Computed values

| formula | space group | case | theory | remark | ΔE$_{sub}$ [eV] |
|---|---|---|---|---|---|
| tetragonal In$_4$Ag$_2$Sc | P4/mmm | Zn-for-In substitution, 1-in-16 replacement | PET-MAD-S 1.6 (machine-learned potential) | - | 0.2 |
| rhombohedral GaPd$_2$La | R$\bar{3}$m | Zn-for-Ga substitution, 1-in-8 replacement | PBEsol | - | 0.4 |
| Pb6SnTe7 | R-3 | Bi substituting for Te (next to 5 Pb and 1 Sn), 1 in 14 | r2SCAN | doubtful: the cells may differ in a second way, such as a distortion that only some of them made, so their differences needn't come from the stated change | 1.4 |
| cubic MoYBa$_2$O$_6$ | Fm$\bar{3}$m | Sc-for-Y substitution, 1-in-4 replacement | PBEsol | - | -0.2 |
| Nb6WAl | Pm-3 | Cd substituting for Al, 1 in 4 | HSE06 | - | 1.7 |
| trigonal Zn$_2$Rh$_3$Zr | P$\bar{3}$m1 | Nb-for-Zr substitution, 1-in-6 replacement | PET-OMat-S (machine-learned potential) | - | 0.9 |
| cubic Al$_8$Fe$_5$ | I$\bar{4}$3m | Bi-for-Fe substitution (13-fold site), 1-in-10 replacement | MS-B86bl | doubtful: it includes the strain energy of another functional's geometry | 3.1 |
| cubic In$_2$Au | Fm$\bar{3}$m | W-for-Au substitution, 1-in-8 replacement | HSE06 | - | 3.5 |